crystal; symmetry; case; functional; result
gallium niobate (GaNbO4); C2/m; V_O defect, 4i site, fractional coordinates 0.14, 0, 0.02, growth regime where this defect forms most readily; r2SCAN with HSE06 band edges; "formation energy with Fermi level at valence band top (charge +2) -4.93 eV; formation energy with Fermi level at valence band top (charge +1) -1.11 eV; formation energy with Fermi level at valence band top (charge 0) 1.87 eV; formation energy with Fermi level at valence band top (charge -1) 5.95 eV; formation energy with Fermi level at valence band top (charge -2) 11.22 eV"
zinc blende boron nitride; -; Hf_i migration, 4+ charge state; hybrid DFT (HSE06); migration barrier (in all three dimensions) 4.28 eV